First-principles data

At the rev-vdW-DF2 level, Ni(PF3)3 adsorbed on Si-terminated NiSi2(111) shows a minimum adsorbate–surface Ni–Si distance of 2.44 Å, a shortest bond between an Ni atom of the adsorbate and an Ni atom of the surface of 2.75 Å, a largest Ni-P bond length inside the adsorbate of 2.15 Å and a F–P bond length in the adsorbate of 1.58 Å.